First-principles data

| Crystal | Space group | System | Method | Remark | Fermi surface area summed over both spins [Å⁻²] | Mean Fermi velocity [×10⁵ m/s] | Density of states at the Fermi level [states/(eV atom)] |
|---|---|---|---|---|---|---|---|
| YPd<sub>2</sub>Si<sub>2</sub> | I4/mmm | - | r2SCAN with spin–orbit coupling | not checked against measurements | 27.0 | 7.04 | 0.420 |
| C54 TiGe2 | Fddd | with a the shortest axis and c the longest | r²SCAN | not checked against measurements | 21.5 | 7.33 | 0.325 |
| B2 ScPd | - | - | r2SCAN with spin–orbit coupling | not checked against measurements | 38.5 | 7.31 | 0.600 |
| LiAg<sub>2</sub>Al | Fm-3m | - | PBEsol | not checked against measurements | 35.4 | 12.5 | 0.269 |
| LaOs<sub>2</sub>Si<sub>2</sub> | I4/mmm | - | PBEsol | not checked against measurements | 21.7 | 5.55 | 0.484 |
| hcp Mg | P63/mmc | - | r²SCAN | not checked against measurements | 29.2 | 11.7 | 0.377 |
| LuIr<sub>3</sub>B<sub>2</sub> | P6/mmm | - | PBEsol | not checked against measurements; the lattice has imaginary phonons at 295 K in one or more functionals | 20.5 | 6.18 | 0.303 |
| L12 PdCu3 | Pm-3m | - | PBEsol | not checked against measurements | 38.0 | 8.03 | 0.406 |
| Pd<sub>2</sub>B | Pnnm | - | TASK | not checked against measurements | 25.8 | 8.92 | 0.250 |
| delta-Ni<sub>2</sub>Al<sub>3</sub> | - | - | HSE06 | not checked against measurements | 22.6 | 10.1 | 0.209 |
| Ru<sub>2</sub>B<sub>3</sub> | P6<sub>3</sub>/mmc | - | r2SCAN with spin–orbit coupling | not checked against measurements | 20.7 | 7.21 | 0.187 |
| PtIn<sub>2</sub> | Fm-3m | - | RPBE | not checked against measurements | 30.7 | 11.2 | 0.412 |
| CaAg | Cmcm | - | HSE06 | not checked against measurements | 22.4 | 8.52 | 0.514 |
| LiRhAl<sub>2</sub> | Fm-3m | - | r²SCAN | not checked against measurements | 36.5 | 9.24 | 0.348 |
| D022 TaNi3 | I4/mmm | - | RPBE | not checked against measurements | 22.1 | 4.74 | 0.404 |
| B2 osmium monosilicide | - | - | r2SCAN with spin–orbit coupling | not checked against measurements | 13.7 | 10.5 | 0.118 |
| osmium | P6<sub>3</sub>/mmc | - | PBEsol | not checked against measurements | 55.4 | 8.28 | 0.588 |
| half-Heusler MgPtSb | F-43m | - | RPBE | not checked against measurements | 24.9 | 8.45 | 0.454 |
| L21 Ni<sub>2</sub>NbAl | - | - | r2SCAN with spin–orbit coupling | not checked against measurements; the lattice has imaginary phonons at 295 K in one or more functionals | 24.3 | 3.88 | 0.536 |
| AlB2-type scandium diboride | - | - | r²SCAN | not checked against measurements | 28.9 | 6.71 | 0.282 |
| SrAu<sub>5</sub> | P6/mmm | - | TASK | not checked against measurements | 25.1 | 11.4 | 0.307 |
| Li<sub>2</sub>MgIn | Fm-3m | - | LAK | not checked against measurements | 26.3 | 11.2 | 0.277 |
| cubic tin monophosphide | - | - | TASK | not checked against measurements | 32.8 | 15.1 | 0.289 |
| Ca2MgPt2 | Immm | - | r2SCAN with spin–orbit coupling | not checked against measurements | 19.4 | 6.83 | 0.425 |